First-principles data

formula, system, functional, remark, result
amorphous B66Ba17Si17 oxide, -, r2SCAN+rVV10, a learned potential made the glass, "constant-volume specific heat (harmonic approximation, 100 K) 0.256 J g⁻¹ K⁻¹; constant-volume specific heat (harmonic approximation, 150 K) 0.359 J g⁻¹ K⁻¹; constant-volume specific heat (harmonic approximation, 200 K) 0.449 J g⁻¹ K⁻¹; constant-volume specific heat (harmonic approximation, 250 K) 0.529 J g⁻¹ K⁻¹; constant-volume specific heat (harmonic approximation, 300 K) 0.598 J g⁻¹ K⁻¹; constant-volume specific heat (harmonic approximation, 400 K) 0.710 J g⁻¹ K⁻¹"
glassy Si10B52N15H23 (density 2.345 g/cm³), -, r2SCAN+rVV10, a learned potential made the glass, hydrostatic pressure 6.7 GPa
amorphous InGaZnO4, Co on Ga's site, DFT-HSE06, this method missed its lab check; a learned potential made the glass, "standard deviation over sites of the vertical charge transition level above the VBM, charge +1 to 0 0.16 eV; standard deviation over sites of the vertical charge transition level above the VBM, charge 0 to +1 0.21 eV; standard deviation over sites of the vertical charge transition level above the VBM, charge -1 to 0 0.20 eV"
glassy Zr16.67Si16.67O66.67, "electrons trapped by the film itself, mean over sites", DFT-HSE06, this method failed its lab check; a learned potential made the glass, (-/0) acceptor level above the valence band 5.01 eV; (-/0) acceptor level below the conduction band 0.56 eV; (2-/-) double acceptor level above the valence band 5.19 eV; (2-/-) double acceptor level below the conduction band 0.38 eV; (2-/0) transition level above the valence band 5.10 eV; (2-/0) transition level below the conduction band 0.47 eV
glassy 44.6SiO2-41.1HfO2-14.3Al2O3 (mol%), -, r2SCAN+rVV10, a learned potential made the glass, high-frequency relative permittivity (ε∞) 3.02; static dielectric constant 8.53
amorphous HfAl2O5, "P on Al's site, mean over sites", DFT-HSE06, this method missed its lab check; a learned potential made the glass, "unrelaxed charge transition level from E_VBM, -1 → 0 in the -1 geometry 2.18 eV; vertical trap depth below the conduction band edge for q = -1 → 0 3.55 eV"
glassy 42.9Ta2O5-57.1BaO (mol%), -, r2SCAN+rVV10, a learned potential made the glass; this method failed its lab check; its conductivities tend to be low, kAF (T = 300 K) 0.470 W/mK; Dth at 300 K 0.242 mm²/s
glassy 52.5Al2O3-16.9B2O3-18.6SiO2-11.9CaO (mol%), -, r2SCAN+rVV10, a learned potential made the glass, specific mass 2.85 g/cc
amorphous La88Si12 oxynitride with 18% N, -, r2SCAN+rVV10, a learned potential made the glass, Cahill-Watson-Pohl minimum thermal conductivity at T = 300 K 0.68 W/mK; Cahill–Pohl κ_min in the high-temperature limit 0.73 W/mK; speed of sound (longitudinal) 4.34 km/s; shear wave velocity 2.18 km/s
glassy 60.3B2O3-27.6SiO2-12.1Al2O3 (mol%), -, r2SCAN+rVV10, a learned potential made the glass; the cells have voids; this method failed its lab check; its conductivities tend to be low, thermal conductivity at 100 K from Allen-Feldman theory 0.327 W/mK; thermal conductivity at 150 K from Allen-Feldman theory 0.441 W/mK; thermal conductivity at 200 K from Allen-Feldman theory 0.531 W/mK; thermal conductivity at 250 K from Allen-Feldman theory 0.605 W/mK; thermal conductivity at 400 K from Allen-Feldman theory 0.760 W/mK; thermal conductivity at 500 K from Allen-Feldman theory 0.829 W/mK
glassy In18Te70Se12, -, r2SCAN+rVV10, a learned potential made the glass, specific mass 5.73 g/cc
glassy 32.9Al2O3-41.4SiO2-10B2O3-15.7CaO (mol%), -, r2SCAN+rVV10, a learned potential made the glass, gravimetric density 2.589 g/cc; elastic modulus 80.106 GPa; mean number of nearest neighbours around a cation 4.247; average nearest-neighbor bond length 1.800 Å; formation energy -3.051 eV/atom